Calculated properties

A complex of In replacing Sn and Ga replacing Sn in rutile tin dioxide (charge -1, spin 1/2, about Cs symmetry, nucleus: Sn with 6 O at 2.02 to 2.10 Å, 3.77 Å from the atom with the most spin) was studied in r2SCAN on HSE06 geometries (remark: the isotropic part lacks core polarization), where its isotropic ¹¹⁹Sn hyperfine coupling a equals 22.0 MHz and its axial ¹¹⁹Sn hyperfine coupling b (A∥ = a + 2b) equals -0.39 MHz.